Simulation summary

Formula; Symmetry; Case; Method; Remark; Result
Y2Ag2Te3S; #8; -; r2SCAN+rVV10 and r2SCAN; -; elastic constant (C46) -3.8 GPa
Ca4P6N12S; #217; -; r²SCAN; -; "mean on site force constant (Ca) 126 N/m; mean on site force constant (P) 781 N/m; mean on site force constant (N) 452 N/m; mean on site force constant (S) 98 N/m"
FeTa2O6; #136; at 300 K; r2SCAN+U; -; "lattice thermal conductivity 6.5 W/(m K); isotopically pure lattice thermal conductivity 6.6 W/(m K); lattice thermal conductivity in 100 nm grains 4.6 W/(m K); lattice thermal diffusivity 2.4 mm²/s; isochoric heat capacity 2.73 MJ/(m³ K); heat capacity weighted anharmonic linewidth percent of frequency 3.1"
CsBr3; #62; -; r2SCAN+rVV10; -; "percent change of axes for 1 percent of volume (a) 0.36; percent change of axes for 1 percent of volume (b) 0.42; percent change of axes for 1 percent of volume (c) 0.21"
ErS2; P21/c; at 300 K; r²SCAN; -; "cubic forces at classical thermal displacements percent of harmonic 15; four phonon percent of heat carrying phonons scattering 5; tunnelling percent of conductivity 7"
CrB-type YbSi; #63; -; r²SCAN; -; volume 21.8 Å³/atom
GaAl4Sb5; #44; -; r2SCAN+rVV10; -; "rms displacement along one axis at 0 K (Ga) 0.045 Å; rms displacement along one axis at 0 K (Al) 0.054 Å; rms displacement along one axis at 0 K (Sb) 0.039 Å"
MgHfIrAl; #216; -; r²SCAN; -; "rms displacement along one axis at 298 K (Mg) 0.086 Å; rms displacement along one axis at 298 K (Hf) 0.062 Å; rms displacement along one axis at 298 K (Ir) 0.065 Å; rms displacement along one axis at 298 K (Al) 0.076 Å"
Li3PS4; Pmn21; at 300 K; r²SCAN; -; "lattice thermal conductivity (a) 4.4 W/(m K); lattice thermal conductivity (b) 3.9 W/(m K); lattice thermal conductivity (c) 5.5 W/(m K)"
Pt3Si; Pnma; -; r2SCAN+SOC; The undoped crystal's own electrons and holes change the coefficient by 10 μV/K or more up to 10²¹ per cm³ at 300 K, up to 10²¹ at 600 K and up to 10²¹ at 900 K, and the second set's often at heavier doping and lower temperature too. Those values hang on the overlap, and on giving electrons and holes the same relaxation time; "undoped conductivity over relaxation time (a, 300 K) 74 ×10¹⁸ per Ω m s; undoped conductivity over relaxation time (a, 600 K) 83 ×10¹⁸ per Ω m s; undoped conductivity over relaxation time (a, 900 K) 94 ×10¹⁸ per Ω m s; undoped conductivity over relaxation time (b, 300 K) 130 ×10¹⁸ per Ω m s; undoped conductivity over relaxation time (b, 600 K) 140 ×10¹⁸ per Ω m s; undoped conductivity over relaxation time (b, 900 K) 150 ×10¹⁸ per Ω m s"
BaSrPdAg; #38; -; r²SCAN; -; "plasma energy (a) 4.0 eV; plasma energy (b) 3.5 eV; plasma energy (c) 3.1 eV"
HfZr2C3; P-3m1; -; r²SCAN; -; "states at Fermi level with spin-orbit coupling 0.13 per eV per atom; cohesive energy with spin-orbit coupling 7.70 eV/atom"